a monoclinic Al2O3(100)/cubic RuAl(110) stack was studied in r2SCAN+rVV10 (remark: this method missed its lab check), where its static ε_zz of the film (z along the normal) equals 8.11. a tetragonal ZrO2(001)/hexagonal Ru(10-11) stack was studied in r2SCAN+rVV10 (remark: this method missed its lab check), where its static ε_zz of the film (z along the normal) equals 17.5. Within r2SCAN+rVV10, a monoclinic ZrO2(110)/fcc Ag(100) stack (remark: this method missed its lab check) is found to have a static ε_zz of the film (z along the normal) of 20.9. a ferroelectric orthorhombic HfO2(100)/fcc Ni(100) stack was studied in r2SCAN+rVV10 (remark: this method missed its lab check), where its static ε_zz of the film (z along the normal) equals 18.5. Within r2SCAN+rVV10, a zircon-type HfSiO4(101)/monolayer WS2 stack (remark: this method missed its lab check) is found to have a static ε_zz of the film (z along the normal) of 11.5. Within r2SCAN+rVV10, a trigonal La2O3(0001)/cubic Fe(111) stack (remark: this method missed its lab check) is found to have a static ε_zz of the film (z along the normal) of 24.9. a tetragonal LaOBr(001)/bcc Nb(110) stack was studied in r2SCAN+rVV10 (remark: this method missed its lab check), where its static ε_zz of the film (z along the normal) equals 11.1. Within r2SCAN+rVV10, a zircon-type HfSiO4(101)/fcc Rh(100) stack (remark: this method missed its lab check) is found to have a static ε_zz of the film (z along the normal) of 11.5.